RPBE//rev-vdW-DF2 gives the decomposition of surface-bound CH2CHCHC to surface-bound CHCHCHC and hydrogen adatom on Rh(100) (remark: not checked against measurements) a reaction energy (each species adsorbed separately) of -0.10 eV.